Simulation summary

r2SCAN predicts that an O atom (bonded to 3 In; 2.61 Å from the defect) at interstitial H (charge +1; as a hydroxyl; nearest metals In at 2.5 Å, In at 2.6 Å, In at 2.8 Å, In at 2.9 Å and In at 2.9 Å) in amorphous In-Ga-Zn-O (In:Ga:Zn = 10:1:1) (remark: such values missed their lab check; a learned potential made the glass; the structure isn't a minimum in HSE06; includes a lasting rearrangement of the glass) has a quadrupole coupling C_Q of ¹⁷O of 5.77 MHz and a field-gradient asymmetry η of 0.62. CCSD(T)//ωB97X-D3(BJ) predicts that the gas-phase ion-pair formation e⁻ + BMe2(OMe) → BMe(OMe)⁺ + CH3⁻ + e⁻ (remark: not checked against measurements) has a thermochemical threshold energy at 0 K of 10.02 eV. rev-vdW-DF2 gives the reaction CH2C(C)CH2* → CH2CC* + CH2* on Ru(10-11) a C-C distance in the transition state (breaking bond) of 1.99 Å, a magnitude of the transition state's imaginary frequency (rigid slab) of 434 cm-1, a net Bader charge on the adsorbate in the transition state of -0.99 e and a zero-point correction to the forward barrier of -0.12 eV. LDA predicts that the perovskite compound SrZrO₃ ((001)-oriented film under -2% biaxial strain, space group P21/m, pseudocubic axes with a ≤ b, single domain, 0 K, constant strain) (remark: not checked against measurements) has a mean static permittivity of 31.5, a static permittivity normal to the film of 39.3, a static permittivity along a of 25.1, a static permittivity along b of 30.2 and a static permittivity along c of 39.3. rev-vdW-DF2 on r²SCAN+rVV10 geometries gives the reaction Si-Si + H2O → Si-OH + H-Si of one molecule with one Si-Si bond in silicon (amorphous, hydrogenated, 10 at.% H, cell formula H₁₂Si₁₀₈) (at one 2.45 Å bond picked for a low transition state, with the attacked Si bonded to 1 H and 3 Si, and the leaving Si to 4 Si at angles of 109°, 119° and 122° to the bond) (remark: barely checked against measurements; a learned potential made the glass; some cells of the glass have a lower form; probably about 0.2 eV too low, to judge by coupled cluster on molecules) a transition-state energy (relative to the free gas and the empty glass) of 0.71 eV. r²SCAN on r²SCAN+rVV10 geometries predicts that a Hf atom (in C8H20HfO4; bonded to 4 O, and to O of the surface) of reacted Hf(OEt)4 (split into C6H15HfO3 (on O) and C2H5O (on Si)) on OH-terminated amorphous SiO₂ (4.1 OH nm⁻²) (surface concentration Γ = 0.34 nm⁻²) (remark: one small patch, and a learned potential made the glass; the surface is metastable, as it has a lower form; other products may be lower) has a Bader charge of Hf (ground state) of 2.59 e, a Bader charge of Hf (with the core hole, counting its charge) of 2.75 e and an adsorbate's gain of Bader electrons with the core hole (which overstates the charge transfer) of 0.19. r²SCAN+rVV10 gives the reaction Al-O + H2O → Al-OH + H-O of one molecule with one Al-O bond in a-Al₂O₃ (a single typical 1.79 Å bond between the attacked Al (bound to 4 O) and the leaving O (bound to 3 Al, angles to the bond 125° and 134°)) (remark: not checked against measurements; a learned potential made the glass; other bonds change too; the search is unsure in glasses with a metal) an energy of the molecule beside the bond before it reacts (relative to the free gas and the empty glass) of 0.11 eV. HSE06 gives Nb₃Rh (Pm3̄n) (structure optimized with r2SCAN) a product ρλ of resistivity and mean free path (constant mean free path) of 15.6 ×10⁻¹⁶ Ω m². HISS + transition-state theory with a kT/h prefactor predicts that a Si dangling bond (backed by three Si, a centre of the Pb family) near the interface of Si(001)/Si₂N₂O system (0.8 Å into the Si from interface 1, total charge 0, reaction: Si-H + H2O → Si-OH + H2) (remark: one path at one site in one model; the bonds that change differ from those named; not checked against measurements) has a log10 of the zero-point-corrected forward rate per second (at 125 °C) of -15.1, a log10 of the zero-point-corrected forward rate per second (at 400 °C) of -3.4, a log10 of the zero-point-corrected reverse rate per second (at 125 °C) of -18.5 and a log10 of the zero-point-corrected reverse rate per second (at 400 °C) of -5.4. r²SCAN+rVV10 predicts that vacancy-compensated La-doped Pca2₁ HfO₂, La on 6.25% of cation sites and vacancies on 1.56% of O sites (single-domain (111) epitaxial film at -1% in-plane biaxial strain, single Hf₃₀La₂O₆₃ SQS, 1 ∥ long axis, 3 ∥ polarization defined relative to the fluorite phase) has a clamped-ion piezoelectric constant e33 of 0.59 C/m², an internal-strain part of the piezoelectric constant e33 of -2.14 C/m² and a clamped-ion elastic constant C33 of 447 GPa. LC-ωPBE gives near-interface trivalent silicon (two Si back bonds, one O back bond), HfO₂/SiO₂ bilayer on Si(001) (0.6 Å into the Si from interface 1, the upper (001) face of Si against SiO2, total charge 0, reaction: Si• + HCl → Si-Cl + H) (remark: one path at one site in one model; the released atom ends up bonded, not free; not checked against measurements) a forward barrier of 0.68 eV. LAK on r²SCAN geometries gives an O atom (bonded to 3 In; 3.03 Å from the defect) at an O vacancy (charge +2; the missing O was bonded to 2 In and 1 Zn; nearest metals In at 2.1 Å, In at 2.4 Å, Zn at 2.7 Å, Ga at 3.1 Å and Zn at 3.4 Å) in amorphous In-Ga-Zn-O (In:Ga:Zn = 2:1:2) (remark: such values missed their lab check; a learned potential made the glass) a quadrupole coupling C_Q of ¹⁷O of 4.61 MHz.